## tetragonal KMg4PAs2 (P4/mmm, tetragonal), external pressure of 3 GPa
QSGW results
computed band-gap energy: 1.79 eV

## CsLaIn2Cl6 (R3)
B3PW91 results
computed band-gap energy: 4.92 eV